DFT results

crystal	space group	functional	result	observed
MgSn3Cd2O6	P4mm	SevenNet-l3i5+D3(BJ) (machine-learned potential)	V/N 15.7 Å³/atom	-
Ba2TiRuO6	Amm2	PBE	average DOS within approximately ±0.2 eV of the Fermi level 0.380 states/eV per atom; degree of spin polarisation around E$_F$ 17.73 %	-
monoclinic MnFeV$_4$O$_{12}$	C2, monoclinic	r2SCAN	maximum local spin moment 4.440 μB	-
hcp Ru	P63/mmc	EAM (force field)	VRH shear modulus G 192.4 GPa; E$_{VRH}$ 506.4 GPa; elastic tensor component C$_{11}$ 680.3 GPa; elastic tensor component C$_{12}$ 323.6 GPa; elastic tensor component C$_{13}$ 333.6 GPa; elastic tensor component C$_{33}$ 790.9 GPa	shear modulus = 168.6 GPa, Young's modulus = 432 GPa (hcp), C11 = 576.3 GPa (hexagonal, single crystal, 293 K, ultrasonic), C12 = 188 GPa (hexagonal, single crystal, 298 K), C13 = 168.2 GPa (hcp, single crystal, 298 K), C33 = 624 GPa (hexagonal, single crystal, 298 K)